* Rb6HgSe4 (space group P63mc): r2SCAN+rVV10, at 0 K, by one route spontaneous polarization Ps 1.5 μC cm⁻²
* Rb6HgTe4 (space group P63mc): r2SCAN+rVV10, at 0 K, by one route spontaneous polarization Ps 0.2 μC cm⁻²
* NbReO6 (space group I4mm): vdW-DF-cx, at 0 K, by one route spontaneous polarization Ps 57.5 μC cm⁻²
* NaNb2O4Br3 (space group Cmm2): r2SCAN, at 0 K, by one route spontaneous polarization Ps 28.4 μC cm⁻²